First-principles data

compound	symmetry	case	functional	remark	volume [Å³ per atom]
SrCaGe<sub>2</sub>Se<sub>4</sub>	P2/m	+1.2% (001) biaxial strain	GGA-PBEsol	-	25
MgCN2	R-3m	-1.6% uniaxial strain along [11-20]	HSE	-	11
ordered Al<sub>0.5</sub>Ga<sub>0.5</sub>N	P4/mmm	(3,3) superlattice	PET-OMAD-S+D3(BJ) (machine-learned potential)	-	9
H<sub>6</sub>O<sub>2</sub>ICl	R3m	-	r2SCAN+rVV10	doubtful: it relaxed to a cell whose proportions differ from the given one's by over 8%	13